| formula | symmetry | case | method | directional harmonic mean hole mass ⟨1/m_h*⟩⁻¹ [m0] |
|---|---|---|---|---|
| C6H5I2N | P212121 | +1% biaxial strain in the (010) plane | PBEsol+D3 | 4.188 |